An O atom (bonded to 3 In and 1 Zn; 2.95 Å from the defect) at interstitial H (charge +1; as a hydroxyl; nearest metals In at 2.6 Å, Zn at 2.6 Å, In at 2.7 Å, In at 2.7 Å and In at 3.0 Å) in amorphous In-Zn oxide (In:Zn = 2:1) was studied in LAK on r²SCAN geometries (remark: such values missed their lab check; a learned potential made the glass; includes a lasting rearrangement of the glass), where its ¹⁷O quadrupole coupling C_Q (eQV_zz/h) equals 1.78 MHz.

Within optB88-vdW//rev-vdW-DF2, the reaction SiCl2* → SiCl* + Cl* on Co/Si-terminated CoSi2(110) (remark: not checked against measurements) is found to have a reaction energy with each species adsorbed separately of -0.32 eV.

solid Ni(C4H10O2PS2)2 (C4H10O2PS2 has SMILES CCOP(=S)([S-])OCC) (molecular crystal, space group P21/c, 2 formula units per primitive cell) was studied in rev-vdW-DF2 (remark: this method missed its lab check on differences between like compounds; melting and decomposition are ignored; this method overstates metal-organics' vapor pressures, on average over tenfold; a very soft mode may overstate the entropy and pressure; this functional's sublimation energies depend on the pseudopotentials), where its log10 of the vapor pressure in Pa at 125 °C equals -0.4.

The band of the rock of NH2 bonded to Si (3 modes per cell) at the reacting site before the step N-H* + Si(nPr)Cl3 → N-Si(nPr)Cl2* + HCl on β-phase Si₃N₄ (0001) surface with areal densities of 6.0 NH₂/nm² and 6.0 NH/nm² (in-plane cell area of 1.5 nm²) was studied in PBEsol (remark: such values missed their lab check in r2SCAN+rVV10), where its ω_harm (intensity-weighted mean) equals 874 1/cm.

Within r²SCAN with HSE06 band edges, Si on Ga's site in luzonite Ga3AlAs4 [P-43m] (an ordered alloy, with the pure elements as reservoirs) (remark: not checked against measurements) is found to have an E_form (EF at midgap) of 1.05 eV and a defect charge state q (EF at midgap) of 1 e.

Rh(Me-amd)(CO)₂* → Rh(CH₃NC(CH₃)NCH₂)(CO)₂* + H* over Rh(111) at 10.2 preadsorbed Si per nm² (1.57 nm² cell, Me-amd: N,N'-dimethylacetamidinate) was studied in harmonic transition-state theory on rev-vdW-DF2 (remark: this method missed its lab check on clean surfaces' barriers; the surface itself rearranges; may be too fast, as any rise to the separated fragments isn't counted), where its log10(kf/s⁻¹) at 200 °C equals -0.6, its log10(kf/s⁻¹) at 300 °C equals 1.7 and its log10(kf/s⁻¹) at 400 °C equals 3.4.

Within RPBE//r²SCAN+rVV10, the reaction Ga* + F* + HBr(g) → GaBr* + HF(g) at a top Ga atom (originally bonded to 5 F) on GaF3(01-12) at its fivefold site (2.01 nm² cell) (remark: not checked against measurements; a state may be metastable) is found to have a reaction energy of the ligand's uptake of 0.02 eV.

A surface Al atom (bonded to 3 O, and to Cl of the adsorbate; 0.2 Å below the adsorbate-free surface's top heavy atom) beside reacted ZrCl4 (split into Cl3Zr (on Al and O) and Cl (on Al)) on pristine surface of amorphous Al₂O₃ (adsorbed at an areal density of 0.90/nm²) was studied in HSE06 ΔSCF on r²SCAN+rVV10 geometries (remark: its lab check passed, but had no case like this; one small patch, and a learned potential made the glass; its calibration, in a metal, may not carry over; other products may be lower), where its EB(Al 2p3/2) (adsorbate-free surface E_vac = 0, calibrated to one experimental line) equals 80.50 eV.

Within PBEsol on r²SCAN geometries, substitutional iridium on the nitrogen site in TaN [P-62m, no. 189] (element-rich limits at μi = μi(pure element) or where a vacancy formation energy reaches zero, other compounds neglected) (remark: not checked against measurements; may not be converged with the cell's size) is found to have a heat of solution of bulk iridium at the Ta-rich limit of 5.56 eV and a heat of solution of bulk iridium at the N-rich limit of 8.24 eV.

a 2-atom Ru cluster adsorbed on H-passivated Si(100)-2×1, one H bonded to every dimer atom (lowest-energy structure found, surface reactions included) was studied in HSE06+D3(BJ)//r²SCAN+rVV10 (remark: the same calculation in r2SCAN+rVV10 missed its lab check; an atom lies within the surface; the lowest form lies wholly beneath the top layer; it reacts with the surface, and a lower structure may well be missing), where its binding energy per atom relative to isolated adatoms (positive = bound) equals 0.16 eV and its binding energy per atom relative to free atoms (positive = bound) equals 4.84 eV.

Within r²SCAN ΔSCF on r²SCAN+rVV10 geometries, a Si atom (in a molecule with no bond to the surface; bonded to 2 H and 2 N) of intact adsorbed SiH2(NMe2)2 on α-cristobalite SiO₂(101) surface with 4.9 single silanol groups per nm² (adsorbed at an areal density of 0.61/nm²) (remark: its lab check passed, but had no case like this) is found to have an EB(Si 2p3/2) (adsorbate-free surface E_vac = 0, calibrated to one experimental line) of 106.83 eV, a XPS chemical shift of Si 2p3/2 from the substrate component of -1.81 eV, a Si 2p3/2 XPS shift due to initial-state effects, measured from the substrate's own peak of -1.37 eV and a final-state contribution to the Si 2p3/2 core-level shift relative to the substrate peak of -0.44 eV.

A molybdenum interstitial in ZB GaAs (N↑ − N↓ equivalent to 2 μB at q = +2 and 1 μB at q = +1) was studied in HISS (remark: such barriers missed their lab check, and real ones can be far lower), where its Eb (Marcus), electron capture, q = +2 equals 1.46 eV and its hole capture barrier from Marcus theory (initial charge state +1) equals 0.20 eV.

An F atom (bonded to C; one of 6 alike) of intact adsorbed hexafluoroacetylacetone (enol) on hydroxylated hexagonal La₂O₃(0001) (10.0 OH/nm²) (adsorbed at an areal density of 0.83/nm²) was studied in r²SCAN+rVV10 (remark: one of several forms of this termination; the surface is metastable, as it has a lower form; a bond of the surface opens), where its F–C bond length equals 1.33 angstrom and its vertical distance above the highest heavy atom of the adsorbate-free surface equals 3.3 angstrom.

gaseous GeCl2(NH2) (name: amidodichlorogermanium) was studied in binary-encounter-Bethe (BEB) theory on G0W0 levels//ωB97X-D3(BJ) (remark: not checked against measurements), where its electron-impact TICS at 10 eV equals 0.0972 Å², its electron-impact TICS at 12 eV equals 0.410 Å², its electron-impact TICS at 15 eV equals 2.20 Å², its electron-impact TICS at 20 eV equals 5.34 Å², its electron-impact TICS at 30 eV equals 9.49 Å² and its electron-impact TICS at 50 eV equals 12.6 Å².

Within HSE06, substitutional zinc on the hafnium site in HfZrO₄ [P2₁, no. 4] (ordered structure, atoms exchanged with the bulk elements) (remark: a hybrid suits this metal reservoir poorly; not checked against measurements) is found to have a formation energy at the VBM for charge state +2 of 7.87 eV.

Within RPBE ΔSCF on r²SCAN+rVV10 geometries, a C atom (bonded to 2 H and 2 C, and to Ru of the surface) of intact adsorbed CpH on bare Ru(0001) (coverage 0.99 per nm²) (remark: its lab check passed, but had no case like this) is found to have a binding energy of the C 1s photoemission line (zero at the Fermi level, calibrated using one measured line) of 284.78 eV.